DFT results

| crystal | space group | method | remark | energy of mixing from CaTiO3 and SrTiO3 in the Imma structure [meV/atom] |
|---|---|---|---|---|
| Ti2CaSrO6 | Imm2, #44 | HSE06 | doubtful: it includes the strain energy of another functional's geometry | 9.248 |